DFT results

Calculations on MnPtS$_4$ [No. 10] with rev-vdW-DF2 yield a mean spacing of the layers of 5.111 Å.
Calculations on SnSSe [No. 11] with PBE+D3(BJ) yield a mean spacing of the layers of 5.916 Å.